{"formula": "MgZn5O6", "sg": "P-4m2", "case": "neutral Mg vacancy (V(Mg)), 48-site supercell", "xc": "GGA-PBEsol", "remark": "doubtful: the moment doesn't fit the electron count, so bands are partly filled on this k-mesh", "net spin magnetization integrated over the cell [μB]": 1.551, "largest atomic spin magnetic moment [μB]": 0.280}
{"formula": "KO2Cl", "sg": "Cmcm", "case": "P on the O site (P(O)), with 12.5% phosphorus", "xc": "r²SCAN", "net spin magnetization integrated over the cell [μB]": 1, "largest atomic spin magnetic moment [μB]": 0.314}
{"formula": "Hg3SSeTe", "sg": "Imm2", "case": "P substituting for S, 1 in 5", "xc": "r²SCAN", "remark": "doubtful", "net spin magnetization integrated over the cell [μB]": 0.499, "largest atomic spin magnetic moment [μB]": 0.085}
{"formula": "Cs2NaInH6", "sg": "Fm-3m", "case": "neutral Cs vacancy (V(Cs)), 40-site supercell", "xc": "GGA-PBEsol", "remark": "doubtful", "net spin magnetization integrated over the cell [μB]": 0.210, "largest atomic spin magnetic moment [μB]": 0.007}
{"formula": "MgIn2GeN4", "sg": "I-42m", "case": "Cu on the Mg site (Cu(Mg)), 1 of 5 replaced", "xc": "GGA-PBEsol", "net spin magnetization integrated over the cell [μB]": 1, "largest atomic spin magnetic moment [μB]": 0.444}
{"formula": "Bi2Ge3O9", "sg": "P63/m", "case": "W on the Bi site (W(Bi)), 1 of 4 replaced", "xc": "GGA-PBEsol", "net spin magnetization integrated over the cell [μB]": 3}
{"formula": "YZn3N3", "sg": "P63/mmc", "case": "Si on the N site (Si(N)) (6-fold site), with 16.7% silicon", "xc": "HSE", "remark": "doubtful", "net spin magnetization integrated over the cell [μB]": 0.125, "largest atomic spin magnetic moment [μB]": 0.063}
{"formula": "Hf4FeZn3", "sg": "P4/mmm", "case": "neutral Hf vacancy (V(Hf)) (14-fold site), 32-site supercell", "xc": "GGA-PBEsol", "remark": "doubtful", "net spin magnetization integrated over the cell [μB]": 1.206}